Simulation summary

According to DFT-HSE06, Si on C's site next to a vacancy of C in 4H-SiC (space group P63mc) (4H polytype, charge -1, spin 1/2, on the quasi-cubic site of C and the quasi-cubic site of C, about C1 symmetry, nucleus: C with 4 Si at 1.87 to 1.96 Å, 4.64 Å from the atom with the most spin, mean of 2 alike) has a smallest-magnitude principal value of the ¹³C hyperfine tensor of 50.3 MHz, an intermediate-magnitude principal value of the ¹³C hyperfine tensor of 50.9 MHz, a ¹³C hyperfine principal value A$_{zz}$ (largest in magnitude) of 64.5 MHz and a core-polarization contribution to the ¹³C isotropic hyperfine coupling constant of -3.79 MHz.